DFT results

compound & symmetry & system & theory & result \\
\hline
HfZrO4 & P21/c & (001) surface, 8.0 Å film & LDA & electron affinity 3.35 eV \\
rocksalt tin(II) telluride & Fm-3m & neutral Sn-on-Te antisite defect, 32-atom simulation cell & LDA & mean outward shift of the defect site's first shell of neighbours -0.086 Å; largest shift of a host atom 0.086 Å \\
BaSrZrTiO6 & Pmmm & - & MACE-MPA-0 (machine-learned potential) & bulk modulus 157 GPa \\
Ag7CuO4 & R-3m & neutral Ag interstitial, 24-atom simulation cell & PBEsol & largest shift of a host atom 1.276 Å \\